First-principles data

formula, symmetry, system, functional, remark, formation energy [eV]
Mg3Pt2Au, No. 123, "Mg_Au^×, 54-atom supercell, elemental reference states", PET-OMat-S (machine-learned potential), -, 0.89
K2TiFeO6, No. 99, "Va_Fe^×, 40-atom supercell, elemental reference states", DFT-HSE06, doubtful: it includes the strain energy of another functional's geometry, 3.98